rev-vdW-DF2 with spin-orbit coupling run on 5-layer stack of WS2 in AbA BcB AbA BcB CaC stacking, stacking notation starts at the bottom, capitals mark anions (remark: not checked against measurements) finished: conduction band minimum relative to the vacuum above (at 0.53 of the way from Γ to K) = -4.479 eV, share of the conduction band minimum on layer 1 from the bottom = 12 %, share of the conduction band minimum on layer 2 from the bottom = 23 %, share of the conduction band minimum on layer 3 from the bottom = 41 %, share of the conduction band minimum on layer 4 from the bottom = 20 %, share of the conduction band minimum on layer 5 from the bottom = 4 %
HISS run on Si dangling bond (three Si back bonds) near the interface of HfO2/SiO2/Si(001), 0.6 Å into the Si from interface 4, the lower (001) face of Si against SiO2, total charge 0, reaction: Si• + HF → Si-F + H (remark: one path at one site in one model; the released atom ends up bonded, not free; not checked against measurements) finished: reverse barrier = 1.49 eV
optB88-vdW//r²SCAN+rVV10 run on amorphous SiO2 with 4.1×10¹⁴ OH/cm², reaction [C2H2N3]* + HfCp(NMe2)3 → NMe2* + [C2H2N3]Hf(C5H5)(NMe2)2 (HfCp(NMe2)3 = (cyclopentadienyl)tris(dimethylamido)hafnium) at a full inhibitor layer of 1,2,4-triazole (bound by triazole + OH* → C2H2N3* + H2O; 3.4 per nm²), less one molecule per cell,, supercell area of 1.45 nm² (remark: not checked against measurements; one patch of a glass that a learned potential made; the slab has a lower form) finished: reaction energy (from the separated reactants to the separated products) = -0.68 eV
r²SCAN+rVV10 run on clean (110) surface of tungsten, reaction Hf(NMe2)4 → C8H23HfN4* + H* (by C-H scission; Hf(NMe2)4 = tetrakis(dimethylamido)hafnium) at a full inhibitor layer of 1,2-ethanedithiol (bound by ethanedithiol → C2H4* + 2 S* + H2; 2.0 per nm²), less one molecule per cell,, supercell area of 1.48 nm² finished: reacting C-H distance at the transition state = 1.54 Å, reacting H-W distance at the transition state = 2.00 Å, reacting C-W distance at the transition state = 3.42 Å